First-principles data

Calculations on orthorhombic Mn₇RuO₁₆ (Cmmm) with r2SCAN+U yield a bulk modulus of 244 GPa.
Calculations on hexagonal MoB₄ (P6₃/mmc) with r²SCAN yield a bulk modulus of 289 GPa.
With r²SCAN, we obtain for monoclinic Li₂MgNiO₄ (P2/c) a bulk modulus of 130 GPa.
Calculations on tetragonal Sc₅N₄F (I4/m) with r²SCAN yield a bulk modulus of 178 GPa.
Calculations on orthorhombic LiSc₂HfO₂N₂ (Pmmm) with r²SCAN yield a bulk modulus of 213 GPa.
With r²SCAN, we obtain for tetragonal IrBe₂ (I4/mmm) a bulk modulus of 212 GPa.
With r²SCAN, we obtain for monoclinic MgSi₈N₁₀ (C2/m) a bulk modulus of 66 GPa.
With r²SCAN, we obtain for In7GaSe8 (P63mc) a bulk modulus of 20 GPa.
Calculations on tetragonal CsGa₂Al₂Sb₃Te₂ (P4̄m2) with r2SCAN+rVV10 yield a bulk modulus of 40 GPa.
Calculations on monoclinic Cs₂RbSrSiS₄Br (P2₁/c) with r²SCAN yield a bulk modulus of 17 GPa.
With GGA-PBEsol, we obtain for rhombohedral Ba₄ScSnSb₂O₁₂ (R3̄m) a bulk modulus of 146 GPa.
With r2SCAN+D4, we obtain for trigonal Al₄V₂O₁₁ (P321) a bulk modulus of 71 GPa.
Calculations on monoclinic Sr₂SiO₄ (P2₁/c) with r²SCAN yield a bulk modulus of 88 GPa.
With r2SCAN+U, we obtain for cubic Y₂Mn₂O₇ (Fd3̄m) a bulk modulus of 205 GPa.
Calculations on triclinic LaTi(BO₃)₂ (P1̄) with r2SCAN+U yield a bulk modulus of 148 GPa.
With r2SCAN+rVV10, we obtain for tetragonal BaAu₂Ga₂ (I4/mmm) a bulk modulus of 69 GPa.
Calculations on TiW6Re3 (P4/mmm) with GGA-PBEsol yield a bulk modulus of 319 GPa.
With r²SCAN, we obtain for monoclinic Cs₂Rb₂Ag₂In₅GaTe₁₂ (C2/c) a bulk modulus of 21 GPa.
With r²SCAN, we obtain for Sr2Pt (I4/mcm) a bulk modulus of 36 GPa.
With GGA-PBEsol, we obtain for monoclinic Pt₃Ge₂ (C2/m) a bulk modulus of 177 GPa.
Calculations on tetragonal MgPdAs (I4/mmm) with GGA-PBEsol yield a bulk modulus of 91 GPa.
With r²SCAN, we obtain for cubic W₆Fe₆C (Fd3̄m) a bulk modulus of 264 GPa.
Calculations on tetragonal Cd₂GeTe₄ (I4̄) with r2SCAN+rVV10 yield a bulk modulus of 32 GPa.
Calculations on orthorhombic YRu₂GeC (Cmcm) with GGA-PBEsol yield a bulk modulus of 186 GPa.
Calculations on orthorhombic Pt₂S₅ (Pmmm) with r2SCAN+rVV10 yield a bulk modulus of 72 GPa.
Calculations on hexagonal GaN (P6₃cm) with r²SCAN yield a bulk modulus of 72 GPa. In experiments on GaN (P63mc), the bulk modulus is 180 GPa.
With r²SCAN, we obtain for Lu4Cu3ZnSn4 (P63/mmc) a bulk modulus of 84 GPa.
With r2SCAN+rVV10, we obtain for tetragonal Zn₃BeSe₄ (I4̄2m) a bulk modulus of 71 GPa.
With r2SCAN+rVV10, we obtain for rhombohedral TmCuZnS₃ (R3m) a bulk modulus of 85 GPa.
With r²SCAN, we obtain for cubic Cu₄CdSn (F4̄3m) a bulk modulus of 119 GPa.
Calculations on orthorhombic Y₂Au₃Al₅ (Cmc2₁) with r²SCAN yield a bulk modulus of 106 GPa.
Calculations on monoclinic Cs₃NiO₃ (P2₁/c) with r2SCAN+U yield a bulk modulus of 27 GPa.